Calculated properties

Crystal, Symmetry, System, Functional, Remark, Result
tetragonal LiAlI4 (lithium tetraiodoaluminate), "I-4, No. 82", -, rVV10, -, theoretical smallest valence-to-conduction band gap at the same k-point 3.607 eV
monoclinic As1 Bi4 P1 S1 Se3, "Cm, No. 8", -, DFT-PBEsol, -, bulk modulus 39 GPa
rhombohedral Ga1 Nb2 P1, "R-3m, No. 166", same cell size and shape as Zr2GaP, PET-MAD-S 1.6 (machine-learned potential), without LO-TO splitting, top zone-centre optical mode 357 cm-1
tetragonal Fe1 Gd1 Mn1 Si2, "I-4m2, No. 119", -, DFT-HSE06, -, N(E) within ~0.4 eV of E_F 0.275 states/eV per atom; spin polarization near the Fermi level -28.08 %; maximum spin magnetic moment on a single atom 7.036 Bohr magnetons